| compound | case | functional | remark | pre-kick Bader charge of the kicked Si [e] | mean Bader charge ⟨q_Si⟩ of its bonding partners before the recoil [e] |
|---|---|---|---|---|---|
| initially bare Si(100), with buckled dimers (p(2×2)), then modified (added Cl: 10.2 per nm²) | recoil ejection of SiCl3 from the surface, kick along the outward normal to the group SiCl3 as a whole, which has 1 Si-Si bond to the surface and whose Si lies 1.03 Å below the highest atom, 1.18 nm² cell at 0 K | DFT-r2SCAN | Bader's method divides the host's own bonds unreliably | 2.09 | 0.17 |